CaTaGe (space group P4/nmm), (101) surface, 7.2 Å film
functional: HSE06
remark: doubtful: it includes the strain energy of another functional's geometry
γ_surf: 1.7 J/m2

Au8CuIn2 (space group Immm), (001) slab, 5.9 Å film
functional: HISS
remark: doubtful: it includes the strain energy of another functional's geometry
γ_surf: 0.8 J/m2

CaY2Au2CuIn3 (space group Amm2), (110) surface, 7.1 Å film
functional: PBEsol
γ_surf: 1.2 J/m2

MgLaSc2Pd4 (space group R-3m), (11-20) slab, 9.1 Å film
functional: HSE06
remark: doubtful: it includes the strain energy of another functional's geometry
γ_surf: 1.2 J/m2